Simulation summary

Crystal, Space group, Theory, Result
orthorhombic BaAlH₅, "Pna2₁, #33", DFT (r2SCAN), elastic stiffness C44 23.7 GPa; elastic stiffness C55 35.7 GPa; elastic stiffness C66 28.9 GPa
tetragonal Ni₃Zn₂In, "P4/mmm, #123", DFT (r2SCAN), elastic stiffness C11 165 GPa; elastic stiffness C12 161 GPa; elastic stiffness C13 142 GPa; elastic stiffness C33 185 GPa; elastic stiffness C44 94.4 GPa; elastic stiffness C66 96.3 GPa
rhombohedral PtBr₂, "R3̄m, #166", r2SCAN+rVV10, elastic stiffness C11 26.5 GPa; elastic stiffness C12 15.3 GPa; elastic stiffness C13 11.3 GPa; elastic stiffness C33 21.0 GPa; elastic stiffness C44 10.6 GPa; elastic stiffness C14 5.0 GPa
trigonal La₃Bi₂Te, "P3̄m1, #164", r2SCAN+rVV10, elastic stiffness C11 95.1 GPa; elastic stiffness C12 28.6 GPa; elastic stiffness C13 43.3 GPa; elastic stiffness C33 78.4 GPa; elastic stiffness C44 47.9 GPa; elastic stiffness C14 21.1 GPa
NbNi4P16, C2/c, DFT (r2SCAN), elastic stiffness C44 79.9 GPa; elastic stiffness C55 96.4 GPa; elastic stiffness C66 86.6 GPa; elastic stiffness C15 9.2 GPa; elastic stiffness C25 -5.6 GPa; elastic stiffness C35 -1.5 GPa
VNi5, C2/m, DFT (r2SCAN), elastic stiffness C46 0.0 GPa
LiGa(NH2)4, P21, r2SCAN+rVV10, elastic stiffness C46 -0.8 GPa
Ba3CaSb2O9, P-3m1, DFT (r2SCAN), elastic stiffness C11 235 GPa; elastic stiffness C12 72.2 GPa; elastic stiffness C13 74.7 GPa; elastic stiffness C33 233 GPa; elastic stiffness C44 83.9 GPa; elastic stiffness C14 -4.8 GPa
monoclinic SnTaSe₄, "C2/m, #12", r2SCAN+rVV10, elastic stiffness C44 32.2 GPa; elastic stiffness C55 24.7 GPa; elastic stiffness C66 21.6 GPa; elastic stiffness C15 -9.7 GPa; elastic stiffness C25 -7.8 GPa; elastic stiffness C35 -26.0 GPa
Ba3ZrSn2O9, P-3m1, DFT (r2SCAN), elastic stiffness C11 294 GPa; elastic stiffness C12 93.4 GPa; elastic stiffness C13 94.8 GPa; elastic stiffness C33 292 GPa; elastic stiffness C44 102 GPa; elastic stiffness C14 -1.9 GPa
monoclinic CaMnF₅, "C2/c, #15", r2SCAN+U, elastic stiffness C11 160 GPa; elastic stiffness C12 22.0 GPa; elastic stiffness C13 55.2 GPa; elastic stiffness C22 133 GPa; elastic stiffness C23 60.7 GPa; elastic stiffness C33 96.8 GPa
CAs2O5, P1, r2SCAN+rVV10, elastic stiffness C11 41.9 GPa; elastic stiffness C12 27.1 GPa; elastic stiffness C13 25.0 GPa; elastic stiffness C22 83.6 GPa; elastic stiffness C23 22.7 GPa; elastic stiffness C33 62.2 GPa